Calculations on a surface Cu atom (bonded to H and 8 Cu; level with the adsorbate-free surface's top heavy atom; one of 3 alike) beside the adsorbed product of the step N2H4 → NHNH2* + H* (N2H4 dissociates at a bond to H) on adsorbate-free Cu(100) (adsorbed at an areal density of 0.99/nm²) with RPBE ΔSCF on r2SCAN+rVV10 geometries (remark: the product may have lower forms) yield a core-level Cu 2p3/2 binding energy (from the Fermi level, calibrated to one measured line) of 932.70 eV and a core-level Cu 2p3/2 binding-energy shift (relative to the substrate's own line) of -0.11 eV. Calculations on a surface Cu atom (bonded to O, and to N of the adsorbate; 0.3 Å below the adsorbate-free surface's top heavy atom) beside intact adsorbed SiMe2(NMe2)2 on bare Cu2O (111) substrate (adsorbed at an areal density of 0.81/nm²) with PBEsol ΔSCF on r2SCAN+rVV10 geometries (remark: its lab check passed, but had no case like this; another termination may be more stable; the surface is metastable, as it has a lower form; its calibration, in a metal, may not carry over; less sure for a transition metal in a compound) yield a core-level Cu 2p3/2 binding energy (from the vacuum level of the adsorbate-free surface, calibrated to one measured line) of 937.69 eV.